r²SCAN+rVV10//rev-vdW-DF2 gives the reaction RhCl(CO)2* → Rh(CO)2* + Cl* on Rh(111) precovered with 6.0 CH3 per nm² (1.01 nm² cell) (remark: the same calculation in rev-vdW-DF2 missed its lab check on clean surfaces' barriers; the layer rearranges into a higher form than its reference, and a lower one may exist; the search may have missed a lower arrangement of the layer; the slab's lower magnetic state isn't used) a transition-state energy relative to the adsorbed reactant of 0.62 eV, an ETS relative to the gas-phase reactant of -2.96 eV and a change in transition-state energy from the clean surface, with both energies relative to the gas of 0.92 eV.

rev-vdW-DF2 predicts that the reaction WOF4* → WOF3* + F* on W(110) (remark: this method missed its lab check) has a transition-state energy relative to the adsorbed reactant of 0.15 eV and an ETS relative to the gas-phase reactant of -2.72 eV.

optB88-vdW//rev-vdW-DF2 predicts that the reaction SiBr2Cl2* → SiBr2Cl* + Cl* on Mo/Si-terminated tetragonal MoSi2(110) (remark: the same calculation in rev-vdW-DF2 missed its lab check; the barrier may be too low, as DFT didn't follow the whole path) has a transition-state energy relative to the adsorbed reactant of 0.36 eV and an ETS relative to the gas-phase reactant of -1.94 eV.

rev-vdW-DF2 gives CH3CCHCCH3* → CH3CCHCCH2* + H* on Al/Ni-terminated NiAl(110) (remark: this method missed its lab check) a transition-state energy relative to the adsorbed reactant of 0.48 eV.

RPBE//rev-vdW-DF2 predicts that SiBrI2_ads → SiBrI_ads + I_ads on silicon-terminated TiSi2(111) with the C54 structure has a transition-state energy relative to the adsorbed reactant of 0.03 eV.

RPBE//rev-vdW-DF2 predicts that the reaction Mo(CO)5* → Mo(CO)4* + CO* on Mo(321) (remark: the barrier may be too low, as DFT didn't follow the whole path; the top lies below the separated reactants or products) has a transition-state energy relative to the adsorbed reactant of -0.05 eV.

rev-vdW-DF2 predicts that SiICH2CHCH2_ads → SiCH2CHCH2_ads + I_ads on silicon-terminated CoSi2(111) (remark: this method missed its lab check) has a transition-state energy relative to the adsorbed reactant of 0.41 eV.

optB88-vdW//rev-vdW-DF2 predicts that C4* (star) → CCC* + C* on NbSi2(10-12) (Si-terminated) (star-C4: three bare carbon atoms around a fourth) (remark: the same calculation in rev-vdW-DF2 missed its lab check; the surface itself rearranges) has a transition-state energy relative to the adsorbed reactant of 0.85 eV.

rev-vdW-DF2 gives the decomposition of surface-bound CHCHCC(C)O to surface-bound CCHCC(C)O and hydrogen adatom on Ir(211) (remark: this method missed its lab check) a transition-state energy relative to the adsorbed reactant of 0.85 eV.

RPBE//rev-vdW-DF2 gives the cyclo[CH2CH2CH2CHCH](a) → cyclo[CH2CH2CHCHCH](a) + H(a) step on a Mo5Si3(110) slab with Si termination a transition-state energy relative to the adsorbed reactant of 1.09 eV and an ETS relative to the gas-phase reactant of 0.53 eV.

r²SCAN+rVV10//rev-vdW-DF2 gives dissociation of adsorbed CH2NH2 into CH2NH* and H* on Al-terminated θ-CuAl2(001) (remark: the same calculation in rev-vdW-DF2 missed its lab check) a transition-state energy relative to the adsorbed reactant of 0.95 eV.

r²SCAN+rVV10//rev-vdW-DF2 predicts that CoAl(110), Al/Co-terminated: SiC* → C* + Si* (remark: the same calculation in rev-vdW-DF2 missed its lab check; the slab's lower magnetic state isn't used) has a transition-state energy relative to the adsorbed reactant of 0.39 eV.